{"formula": "alpha-quartz SiO2", "sg": "P3221, No. 154", "case": "defect pair of Na at an interstitial site and Mg incorporated on the Si sublattice, charge 0, spin 1/2, about C1 symmetry, nucleus: Mg with 4 O at 1.82 to 1.97 Å, part of the defect, 1.97 Å from the atom with the most spin", "xc": "PBEsol on HSE06 geometries", "remark": "the isotropic part lacks core polarization", "²⁵Mg Fermi contact term a_iso [MHz]": 3.24, "anisotropic ²⁵Mg hyperfine coupling constant b (A∥ = a + 2b) [MHz]": 0.16}
{"formula": "In-Ga-Zn oxide (amorphous, 2:1:3 metal atomic ratio)", "case": "O atom (neighbours Zn at 1.93 Å (which has 4 O), Zn at 1.95 Å (4 O), Zn at 2.00 Å (4 O), In at 2.22 Å (5 O)), pristine, quenched model 5, 1 eV broadening, energies calibrated against the measured ZnO peak", "xc": "LAK with a full core hole on r²SCAN geometries", "remark": "not checked against measurements; a learned potential made the glass", "cross section at the 1st of 3 maxima in the O K-edge NEXAFS spectrum [Mb]": 0.86, "O K-edge absorption cross section at the 2nd of 3 peaks [Mb]": 0.88, "O K-edge XAS peak height (absolute cross section, 3rd of 3 peaks) [Mb]": 0.65}
{"formula": "periclase (MgO)", "case": "diffusion of O-site S via O vacancies, path: the lowest for long-range travel, charge 0", "xc": "r2SCAN", "remark": "not checked against measurements", "migration barrier [eV]": 4.99}
{"formula": "amorphous Ga-Zn-O with Ga:Zn = 1:1", "case": "O atom (bonded to 2 Ga and 1 Zn; 2.85 Å from the defect) at an O vacancy holding two H (charge 0; as two H on metals; the missing O was bonded to 2 Ga and 1 Zn; nearest metals Ga at 1.8 Å, Zn at 2.0 Å, Zn at 3.0 Å, Zn at 3.1 Å and Ga at 3.2 Å)", "xc": "LAK on r²SCAN geometries", "remark": "such values missed their lab check; a learned potential made the glass; includes a lasting rearrangement of the glass", "¹⁷O C_Q [MHz]": 4.14}
{"formula": "low-density a-InGaZnO4 (ρ = 5.24 g/cm³)", "case": "Zn atom (bonded to 5 O; to 4 O without the defect; 2.56 Å from the defect) at interstitial H (charge -1; as a hydroxyl; nearest metals Zn at 2.5 Å, Zn at 2.6 Å, In at 2.8 Å, Ga at 2.9 Å and Zn at 3.1 Å)", "xc": "LAK on r²SCAN geometries", "remark": "such values missed their lab check; a learned potential made the glass; the structure isn't a minimum in HSE06; metals trap two of the electrons, and in HSE06 such forms are almost never as stable as charge +1", "⁶⁷Zn quadrupolar coupling constant C_Q [MHz]": 18.4}
{"formula": "clean (10-10) surface of GaN", "case": "C atom (in C5HF6O2; bonded to O and 2 C) of reacted hexafluoroacetylacetone (enol) (split into C5HF6O2 (on Ga and N) and H (on N)), at a coverage of 1.01/nm²", "xc": "HSE06 ΔSCF on r²SCAN+rVV10 geometries", "remark": "not checked against measurements; other products may be lower", "XPS chemical shift of C 1s referenced to C bound to O and 2 C in gaseous Hhfac, with bond lengths to heavy atoms of 1.31, 1.36 and 1.52 Å [eV]": -2.63}
{"formula": "the gas-phase protolysis NiCl2 + HN(CH3)2 → Ni(N(CH3)2)Cl + HCl", "xc": "transition-state theory with Eckart tunneling on PW6B95-D3(BJ)//ωB97X-D3(BJ)", "remark": "the same calculation in ωB97M-V missed its lab check on rates; the pair may be trapped as a complex", "log₁₀ of the rate coefficient in cm³ molecule⁻¹ s⁻¹ at 100 °C in the high-pressure limit": -20.2, "log₁₀ of the rate coefficient in cm³ molecule⁻¹ s⁻¹ at 200 °C in the high-pressure limit": -18.7, "log₁₀ of the rate coefficient in cm³ molecule⁻¹ s⁻¹ at 300 °C in the high-pressure limit": -17.6, "log₁₀ of the rate coefficient in cm³ molecule⁻¹ s⁻¹ at 400 °C in the high-pressure limit": -16.9}
{"formula": "Cl-terminated Si0.5Ge0.5(100)-(2×1) (one Cl per dimer atom)", "case": "one impact of a neutral 50 eV Ar atom, polar angle 0°, aim 0.1 Å from highest Si, trajectory clearing Cl at 1.9 Å above the top by 0.64 Å and Si at the top by 0.10 Å, T_slab = 0 K", "xc": "r²SCAN molecular dynamics", "remark": "one trajectory, not a mean", "minimum projectile–Cl separation during the impact [angstrom]": 1.44, "minimum projectile–Ge separation during the impact [angstrom]": 1.94, "minimum projectile–Si separation during the impact [angstrom]": 2.60, "maximum recoil energy E_r,max of Si slab atoms [eV]": 7.59, "maximum recoil energy E_r,max of Ge slab atoms [eV]": 11.37, "maximum recoil energy E_r,max of Cl slab atoms [eV]": 30.94}